Calculated properties

According to DFT-HSE06, Al1 Ga4 In1 P4 Sb2 [#8] (remark: doubtful: it includes the strain energy of another functional's geometry) has an energy of mixing from In5AlP4Sb2 and Ga5AlP4Sb2 in the Cm structure of 8.957 meV/atom.